Chevrel LiMo6S8 | r2SCAN | Mo 4d orbital occupancy per atom: 5.2 | centroid of the occupied Mo 4d PDOS (E_F = 0): -2.83 eV | S 3p orbital occupancy per atom: 4.5 | centroid of the occupied S 3p PDOS (E_F = 0): -3.91 eV
TlYVCl6 (space group P-31c) | r²SCAN+U+rVV10 | Cl 3p orbital occupancy per atom: 5.5 | occupied Cl 3p band centre relative to the VBM: -3.49 eV
HfMn2Al10 (space group Cmcm) | r2SCAN | Hf 5d orbital occupancy per atom: 3.1 | centroid of the occupied Hf 5d PDOS (E_F = 0): -2.39 eV | Mn 3d orbital occupancy per atom: 6.1 | centroid of the occupied Mn 3d PDOS (E_F = 0): -2.09 eV | Al 3p orbital occupancy per atom: 2.2 | centroid of the occupied Al 3p PDOS (E_F = 0): -4.18 eV
MgHf4Ir5 (space group P4/mmm) | r2SCAN | Hf 5d orbital occupancy per atom: 3.0 | centroid of the occupied Hf 5d PDOS (E_F = 0): -3.81 eV | Ir 5d orbital occupancy per atom: 8.1 | centroid of the occupied Ir 5d PDOS (E_F = 0): -3.49 eV
Cs3Ag2AcF9 (space group P-3m1) | r2SCAN | Ac 5f orbital occupancy per atom: 0.5 | centroid of the occupied Ac 5f PDOS (E_F = 0): -4.01 eV | F 2p orbital occupancy per atom: 5.6 | centroid of the occupied F 2p PDOS (E_F = 0): -3.83 eV
V6WRh (space group Cmmm) | r2SCAN | V 3d orbital occupancy per atom: 3.9 | centroid of the occupied V 3d PDOS (E_F = 0): -1.53 eV | W 5d orbital occupancy per atom: 5.2 | centroid of the occupied W 5d PDOS (E_F = 0): -2.32 eV | Rh 4d orbital occupancy per atom: 8.2 | centroid of the occupied Rh 4d PDOS (E_F = 0): -3.72 eV
C15H14BrN3O4 (space group P21) | r²SCAN+rVV10 | C 2p orbital occupancy per atom: 2.6 | occupied C 2p band centre relative to the VBM: -5.24 eV | H 1s orbital occupancy per atom: 0.7 | occupied H 1s band centre relative to the VBM: -5.83 eV | O 2p orbital occupancy per atom: 4.4 | occupied O 2p band centre relative to the VBM: -3.72 eV
chalcopyrite InGaAs2 | r²SCAN+rVV10 | As 4s orbital occupancy per atom: 1.5 | occupied As 4s band centre relative to the VBM: -10.82 eV | As 4p orbital occupancy per atom: 3.7 | occupied As 4p band centre relative to the VBM: -2.81 eV
KNaCd2Br6 (space group R3) | r²SCAN+rVV10 | K 3p orbital occupancy per atom: 6.0 | occupied K 3p band centre relative to the VBM: -11.66 eV | Cd 4d orbital occupancy per atom: 10 | occupied Cd 4d band centre relative to the VBM: -7.06 eV | Br 4p orbital occupancy per atom: 5.7 | occupied Br 4p band centre relative to the VBM: -1.12 eV
V6InGa (space group Pm-3) | r2SCAN | V 3d orbital occupancy per atom: 3.9 | centroid of the occupied V 3d PDOS (E_F = 0): -1.44 eV | In 5s orbital occupancy per atom: 1.2 | centroid of the occupied In 5s PDOS (E_F = 0): -6.73 eV | In 5p orbital occupancy per atom: 2.8 | centroid of the occupied In 5p PDOS (E_F = 0): -2.78 eV
C15 NpRu2 | r2SCAN | Np 6d orbital occupancy per atom: 2.5 | centroid of the occupied Np 6d PDOS (E_F = 0): -2.65 eV | Np 5f orbital occupancy per atom: 4.0 | centroid of the occupied Np 5f PDOS (E_F = 0): -0.95 eV | Ru 4d orbital occupancy per atom: 7.1 | centroid of the occupied Ru 4d PDOS (E_F = 0): -2.55 eV
Na2TlCeBr6 (space group R3) | r²SCAN+U | Br 4p orbital occupancy per atom: 5.5 | occupied Br 4p band centre relative to the VBM: -2.20 eV
CsGdO2 (space group R-3m) | r2SCAN | O 2p orbital occupancy per atom: 5.0 | occupied O 2p band centre relative to the VBM: -1.20 eV
Ti2CrNiIr2Al2 (space group P-4m2) | r2SCAN | Ir 5d orbital occupancy per atom: 8.0 | centroid of the occupied Ir 5d PDOS (E_F = 0): -3.87 eV | Al 3p orbital occupancy per atom: 2.5 | centroid of the occupied Al 3p PDOS (E_F = 0): -4.01 eV
Np(SeO3)2 (space group P21/c) | r²SCAN+U | O 2p orbital occupancy per atom: 4.8 | occupied O 2p band centre relative to the VBM: -3.01 eV
Pd9Pt2Sb (space group P4/mmm) | r2SCAN | Pd 4d orbital occupancy per atom: 9.3 | centroid of the occupied Pd 4d PDOS (E_F = 0): -2.71 eV | Pt 5d orbital occupancy per atom: 9.0 | centroid of the occupied Pt 5d PDOS (E_F = 0): -2.81 eV | Sb 5s orbital occupancy per atom: 1.6 | centroid of the occupied Sb 5s PDOS (E_F = 0): -10.24 eV
C6H12MnN8O2 (space group C2/c) | r²SCAN+rVV10 | N 2p orbital occupancy per atom: 3.2 | occupied N 2p band centre relative to the VBM: -5.55 eV | H 1s orbital occupancy per atom: 0.5 | occupied H 1s band centre relative to the VBM: -7.10 eV
Ba2Zn2Si3 (space group Cmcm) | r2SCAN | Ba 5p orbital occupancy per atom: 6.0 | centroid of the occupied Ba 5p PDOS (E_F = 0): -13.68 eV | Zn 3d orbital occupancy per atom: 10 | centroid of the occupied Zn 3d PDOS (E_F = 0): -7.73 eV | Si 3p orbital occupancy per atom: 3.7 | centroid of the occupied Si 3p PDOS (E_F = 0): -2.74 eV
La4Rh3Ga (space group Pmm2) | r2SCAN | Ga 4s orbital occupancy per atom: 1.2 | centroid of the occupied Ga 4s PDOS (E_F = 0): -6.35 eV | Ga 4p orbital occupancy per atom: 2.0 | centroid of the occupied Ga 4p PDOS (E_F = 0): -1.88 eV
YInAl (space group P-6m2) | r2SCAN | Y 4d orbital occupancy per atom: 2.3 | centroid of the occupied Y 4d PDOS (E_F = 0): -2.08 eV | In 5s orbital occupancy per atom: 1.0 | centroid of the occupied In 5s PDOS (E_F = 0): -6.72 eV | In 5p orbital occupancy per atom: 2.2 | centroid of the occupied In 5p PDOS (E_F = 0): -3.05 eV
La2PtCu4Ge3 (space group P-4m2) | r2SCAN | La 5d orbital occupancy per atom: 2.2 | centroid of the occupied La 5d PDOS (E_F = 0): -2.68 eV | La 4f orbital occupancy per atom: 0.2 | centroid of the occupied La 4f PDOS (E_F = 0): -1.92 eV | Pt 5d orbital occupancy per atom: 9.1 | centroid of the occupied Pt 5d PDOS (E_F = 0): -3.12 eV
ScHfS3 (space group P21/m) | r2SCAN | Sc 3d orbital occupancy per atom: 1.8 | Hf 5d orbital occupancy per atom: 2.8 | S 3p orbital occupancy per atom: 4.7 | centroid of the occupied S 3p PDOS (E_F = 0): -4.40 eV
Cs2(UO2)2(SeO4)3 (space group P-421m) | r2SCAN | Se 4p orbital occupancy per atom: 1.4 | occupied Se 4p band centre relative to the VBM: -5.24 eV | O 2p orbital occupancy per atom: 4.7 | occupied O 2p band centre relative to the VBM: -2.08 eV
Ca2Ir4AlGe3 (space group P-4m2) | r2SCAN | Ge 4p orbital occupancy per atom: 3.0 | centroid of the occupied Ge 4p PDOS (E_F = 0): -4.20 eV
TaRuPtCu (space group F-43m) | r2SCAN | Ta 5d orbital occupancy per atom: 3.8 | centroid of the occupied Ta 5d PDOS (E_F = 0): -3.80 eV | Ru 4d orbital occupancy per atom: 7.5 | centroid of the occupied Ru 4d PDOS (E_F = 0): -2.77 eV | Pt 5d orbital occupancy per atom: 8.8 | centroid of the occupied Pt 5d PDOS (E_F = 0): -4.76 eV
In5Bi3 (space group Cmmm) | r²SCAN+rVV10 | In 5s orbital occupancy per atom: 1.4 | centroid of the occupied In 5s PDOS (E_F = 0): -4.45 eV | In 5p orbital occupancy per atom: 1.6 | centroid of the occupied In 5p PDOS (E_F = 0): -3.59 eV | Bi 6s orbital occupancy per atom: 1.8 | centroid of the occupied Bi 6s PDOS (E_F = 0): -10.72 eV
Pd14AuIn (space group Amm2) | r2SCAN | Pd 4d orbital occupancy per atom: 9.3 | centroid of the occupied Pd 4d PDOS (E_F = 0): -2.44 eV | Au 5d orbital occupancy per atom: 9.7 | centroid of the occupied Au 5d PDOS (E_F = 0): -4.39 eV | In 5s orbital occupancy per atom: 1.1 | centroid of the occupied In 5s PDOS (E_F = 0): -6.53 eV
Zr3FeAl3Ge2 (space group P-62m) | r2SCAN | Ge 4s orbital occupancy per atom: 1.2 | centroid of the occupied Ge 4s PDOS (E_F = 0): -9.76 eV | Ge 4p orbital occupancy per atom: 3.1 | centroid of the occupied Ge 4p PDOS (E_F = 0): -3.70 eV
Ba2SnVO6 (space group I4/mmm) | r²SCAN+U | Ba 5p orbital occupancy per atom: 5.9 | occupied Ba 5p band centre relative to the VBM: -11.17 eV | Sn 5s orbital occupancy per atom: 0.6 | occupied Sn 5s band centre relative to the VBM: -7.70 eV | Sn 5p orbital occupancy per atom: 0.9 | occupied Sn 5p band centre relative to the VBM: -5.05 eV
CeP2S6 (space group P42/m) | r²SCAN+rVV10 | Ce 5d orbital occupancy per atom: 2.1 | Ce 4f orbital occupancy per atom: 1.0 | occupied Ce 4f band centre relative to the VBM: -0.78 eV | P 3p orbital occupancy per atom: 2.9 | S 3p orbital occupancy per atom: 4.4 | occupied S 3p band centre relative to the VBM: -2.04 eV
K2Zn4Mn2Si4O15 (space group Imm2) | r²SCAN+U | K 3p orbital occupancy per atom: 6.0 | occupied K 3p band centre relative to the VBM: -12.90 eV | Zn 3d orbital occupancy per atom: 9.9 | occupied Zn 3d band centre relative to the VBM: -5.73 eV | Mn 3d orbital occupancy per atom: 5.2 | occupied Mn 3d band centre relative to the VBM: -2.12 eV
Sr2NiRhGa4 (space group Amm2) | r2SCAN | Ni 3d orbital occupancy per atom: 8.9 | centroid of the occupied Ni 3d PDOS (E_F = 0): -1.82 eV | Rh 4d orbital occupancy per atom: 8.6 | centroid of the occupied Rh 4d PDOS (E_F = 0): -2.40 eV | Ga 4s orbital occupancy per atom: 1.2 | centroid of the occupied Ga 4s PDOS (E_F = 0): -6.42 eV